Simulation summary

Task: estimate the r2SCAN result for CaBi2O4 (space group Cm, #8).
Answer: effective mass of electrons 3.80 m0

Q: What does r2SCAN give for Ag2O (space group Cmcm)?
A: The effective mass of electrons is 1.00 m0.
In experiments on Ag2O (Pn-3m), the electron mass is 0.7 m_e.

Task: estimate the r2SCAN result for SrRhTeO6 (space group P-31c, #163).
Answer: effective mass of electrons 6.10 m0

Q: What does r²SCAN+rVV10 give for Cs2SrThSe4 (space group P2/m, #10)?
A: The effective mass of electrons is 0.66 m0.